formula; space group; case; theory; remark; result
rutile MgF2; -; P at the Mg position, chemical potentials referenced to the elemental phases; hybrid DFT (HSE06); not checked against measurements; "formation energy for E_F in the middle of the band gap 7.58 eV; defect charge state q (E_F at midgap) 1 e; ΔE_f(q = +3) with the Fermi energy at the VBM -4.71 eV; ΔE_f(q = +1) with the Fermi energy at the VBM 2.85 eV; ΔE_f(q = 0) with the Fermi energy at the VBM 9.23 eV; ΔE_f(q = -1) with the Fermi energy at the VBM 16.60 eV"
h-BN; P63/mmc; interstitial Pd, with the pure elements as reservoirs; r2SCAN+rVV10 with HSE06 band edges; "a lower state may be missing; not checked against measurements"; "formation energy for E_F in the middle of the band gap 3.09 eV; defect charge state q (E_F at midgap) 0.00 e"
MgAl2O4 spinel; -; Na at the Mg position, chemical potentials referenced to the elemental phases; hybrid DFT (HSE06); "a lower state may be missing; not checked against measurements"; "formation energy for E_F in the middle of the band gap 3.24 eV; defect charge state q (E_F at midgap) -1 e; ΔE_f(q = +1) with the Fermi energy at the VBM 5.20 eV; ΔE_f(q = 0) with the Fermi energy at the VBM 5.82 eV; ΔE_f(q = -1) with the Fermi energy at the VBM 6.83 eV"
cubic BAs; F-43m; Ni at the B position, chemical potentials referenced to the elemental phases; hybrid DFT (HSE06); "a hybrid suits this metal reservoir poorly; not checked against measurements"; "formation energy for E_F in the middle of the band gap 1.76 eV; defect charge state q (E_F at midgap) -1 e; ΔE_f(q = +1) with the Fermi energy at the VBM 1.93 eV; ΔE_f(q = 0) with the Fermi energy at the VBM 2.06 eV; ΔE_f(q = -1) with the Fermi energy at the VBM 2.68 eV; ΔE_f(q = -2) with the Fermi energy at the VBM 4.43 eV"